First-principles data

a single Pd atom adsorbed on the bare Ta-terminated θ-TaN(0001) surface was studied in rev-vdW-DF2 (remark: the same calculation in r2SCAN+rVV10 missed its lab check on barriers), where its hopping barrier along the easiest diffusion direction equals 0.400 eV.